{"formula": "Ge₃S₈Sr₂", "sg": "No. 12", "xc": "HSE06 hybrid DFT", "density [g/cm³]": 3.597, "mean distance to the nearest neighbour [Å]": 2.449, "lattice constant a [Å]": 14.22, "lattice constant b [Å]": 7.244, "lattice constant c [Å]": 6.148, "β of the conventional cell [°]": 108.8}
{"formula": "Ta₅W₃", "sg": "No. 155", "xc": "r2SCAN+rVV10", "density of states within about 0.2 eV of the Fermi level [states/eV per atom]": 0.988}
{"formula": "Al₂CuRh", "sg": "No. 123", "xc": "optB86b-vdW+SOC", "density of states within about 0.2 eV of the Fermi level [states/eV per atom]": 0.294}
{"formula": "Cr₂CuPt", "sg": "No. 123", "xc": "DFT (PBEsol)", "energy of formation [eV/atom]": 0.0}
{"formula": "GaIn₅Sb₆", "sg": "No. 156", "case": "at 2 gigapascals", "xc": "DFT (PBEsol)", "computed band gap [eV]": 0.0}
{"formula": "MoMn3Pd12", "sg": "P4/mmm", "xc": "r2SCAN meta-GGA", "density of states within about 0.4 eV of the Fermi level [states/eV per atom]": 0.689, "spin polarisation near the Fermi level [%]": 0.02, "largest spin moment on one atom [μB]": 4.144}
{"formula": "Ru2Ni3Al3Si2", "sg": "Amm2", "case": "+3% biaxial strain in the (001) plane, other dimensions held", "xc": "r2SCAN meta-GGA", "density of states within about 0.2 eV of the Fermi level [states/eV per atom]": 0.311, "energy relative to the unstrained cell [meV/atom]": 31.27, "mean in-plane stress, positive in tension [GPa]": 12.89}
{"formula": "C₁₂Cl₈N₄Se₂", "sg": "No. 12", "xc": "r2SCAN+D3(BJ)", "mean distance from the Se site to its first shell of neighbours [Å]": 1.898}
{"formula": "Au₈BiIn₂", "sg": "No. 2", "case": "-0.8% (100) biaxial strain", "xc": "OFR2", "density of states within about 0.4 eV of the Fermi level [states/eV per atom]": 0.322}
{"formula": "α-AgGaO₂", "sg": "No. 166", "case": "[0001] axis strained uniaxially by -0.8%", "xc": "HSE06 hybrid DFT", "mean electron mass [m_e]": 0.36}
{"formula": "O₂S", "sg": "No. 225", "measured": "O2S (phase not stated): density = 1.928 g/cm³ (82 K)", "xc": "r2SCAN+D3(BJ)", "density [g/cm³]": 3.704, "mean distance to the nearest neighbour [Å]": 2.105, "lattice constant a [Å]": 4.861, "shortest distance from S to another atom [Å]": 2.105}
{"formula": "AuHf₈Ru₃", "sg": "No. 123", "xc": "PET-OMat-S (machine-learned potential)", "shear modulus (Hill average) [GPa]": 63.30, "Young's modulus (Hill average) [GPa]": 165.7, "elastic constant C11 [GPa]": 266.4, "elastic constant C12 [GPa]": 79.90, "elastic constant C13 [GPa]": 102.7, "elastic constant C33 [GPa]": 199.7}